Calculated properties

Q: What does HSE06 on r2SCAN+rVV10 geometries give for 2H-WS2:V (P63/mmc, [V] = 5.7×10²⁰ cm⁻³, 3.12% of W sites) (layered bulk crystal, periodic neutral dopants, pristine r2SCAN+rVV10 cell, no SOC) (remark: not checked against measurements)?
A: The EC at 0.25 of K→H minus E_CBM (undoped host) is 0.119 eV and the doping-induced change in the energy of the electron valley at 0.25 along the K→H line above the conduction band edge is -0.031 eV.

Q: What does LAK on r2SCAN+rVV10 geometries give for Te-doped 2H-WSe2 (P63/mmc, 6.25% of Se sites substituted, 2.0×10²¹ cm⁻³) (layered bulk crystal, periodic neutral dopants, pristine r2SCAN+rVV10 cell, no SOC) (remark: not checked against measurements)?
A: The EC at 0.25 of K→H minus E_CBM (undoped host) is 0.263 eV, the doping-induced change in the energy of the electron valley at 0.25 along the K→H line above the conduction band edge is 0.079 eV, the energy depth of the K valence valley under the valence band edge, undoped host is 0.223 eV and the change on doping in the depth of the valence valley at K below the valence band edge is -0.029 eV.

Q: What does TASK on r2SCAN+rVV10 geometries give for I-doped 2H-MoSe2 (P63/mmc, 6.25% of Se sites substituted, 2.0×10²¹ cm⁻³) (layered bulk crystal, periodic neutral dopants, pristine r2SCAN+rVV10 cell, no SOC) (remark: not checked against measurements)?
A: The EC at 0.25 of K→H minus E_CBM (undoped host) is 0.032 eV, the doping-induced change in the energy of the electron valley at 0.25 along the K→H line above the conduction band edge is 0.267 eV, the energy depth of the K valence valley under the valence band edge, undoped host is 0.330 eV and the change on doping in the depth of the valence valley at K below the valence band edge is -0.017 eV.

Task: estimate the r2SCAN on r2SCAN+rVV10 geometries result for 2H-WS2:Mn (P63/mmc, [Mn] = 7.7×10²⁰ cm⁻³, 4.17% of W sites) (3D bulk layered phase, charge-neutral ordered dopants, undoped r2SCAN+rVV10 cell, mm2 dopant site, no spin-orbit) (remark: not checked against measurements; another form is close in energy, and other methods may prefer it).
Answer: EC at 0.25 of K→H minus E_CBM (undoped host) 0.169 eV and doping-induced change in the energy of the electron valley at 0.25 along the K→H line above the conduction band edge -0.045 eV